Computed values

- Sc<sub>3</sub>Rh<sub>2</sub>Al in P4/mmm, (110)-oriented surface, 9.1 Å thick film: HISS workfunction 4.0 eV
- SrZrPt<sub>2</sub> in P4/mmm, (110)-oriented surface, 12.0 Å thick film: r²SCAN+SOC workfunction 3.0 eV
- PdZnIn<sub>4</sub> in P4/mmm, (101)-oriented surface, 14.8 Å thick film: PBEsol workfunction 4.1 eV
- ScIrGa in Pnma, (100)-oriented surface, 6.3 Å thick film: PBEsol workfunction 3.2 eV